Compound  Case  Theory  Remark  Harmonic free energy of adsorption at 10 Pa (200 °C) [eV]  Harmonic free energy of adsorption at 10 Pa (300 °C) [eV]  Harmonic free energy of adsorption at 10 Pa (400 °C) [eV]
HCp adsorbed on the nickel (111) surface  -  optB88-vdW//rev-vdW-DF2  the same calculation in rev-vdW-DF2 missed its lab check on binding energies  -0.34  -0.07  0.20
PF₃ adsorbed on Ni-terminated δ-Ni₂Si(100) (axes b < a < c)  -  rev-vdW-DF2  this method missed its lab check on binding energies  -0.37  -0.13  0.12
Ir(CH2CHCHCH2)Cp adsorbed on Ir(111)  -  optB88-vdW//rev-vdW-DF2  the same calculation in rev-vdW-DF2 missed its lab check on binding energies  0.30  0.59  0.87
Al(CH3CH(CH3)O)(N(CH3)2)2 adsorbed on Al-terminated γ-TiAl(110)  -  RPBE//rev-vdW-DF2  the same calculation in rev-vdW-DF2 missed its lab check on binding energies  0.48  0.84  1.19
Mo(111) with adsorbed CH₃C(CH₂)CH₃  -  r2SCAN+rVV10//rev-vdW-DF2  the same calculation in rev-vdW-DF2 missed its lab check on binding energies  -0.39  -0.12  0.15
W(110) with adsorbed WBr₅  -  r2SCAN+rVV10//rev-vdW-DF2  the same calculation in rev-vdW-DF2 missed its lab check on binding energies; some starts fell apart, so it may be short-lived  -5.29  -5.00  -4.72
Al(iPr-amd)(CH3)2 adsorbed on Al/Co-terminated CoAl(110)  iPr-amd: N,N'-diisopropylacetamidinate  rev-vdW-DF2  this method missed its lab check on binding energies  0.34  0.71  1.06
cyclo[C(CHCH3)CHCHCHCH] adsorbed on Rh(211)  -  RPBE//rev-vdW-DF2  the same calculation in rev-vdW-DF2 missed its lab check on binding energies  -0.34  -0.04  0.26